Simulation summary

DFT-LDA gives tetragonal CdAg4Sc5 (P4/mmm) (at the lattice parameters of Sc5Ag4In) an electronic DOS in a window of about ±0.2 eV centered on the Fermi energy of 0.942 states/eV per atom.